Simulation summary

- P1 Rh1 Ti1(10-10) slab (P-62m), 21.5-Å-thick slab: vdW-DF-cx electronic DOS in a window of about ±0.2 eV centered on the Fermi energy 0.738 states/eV per atom
- Ge1 Hf1 Ta1 (I4/mmm): WC electronic DOS in a window of about ±0.2 eV centered on the Fermi energy 0.432 states/eV per atom
- Mg1 Ni4 P2(11-20) slab (R-3m), 7.5-Å-thick slab: LDA electronic DOS in a window of about ±0.2 eV centered on the Fermi energy 0.721 states/eV per atom
- Al5 Co6 Ta1(0 1 0) slab (Cmmm), 12.2-Å-thick slab: HSE06 electronic DOS in a window of about ±0.2 eV centered on the Fermi energy 0.289 states/eV per atom, near-E_F spin polarization 2.78 %, largest atomic spin magnetic moment 1.435 μB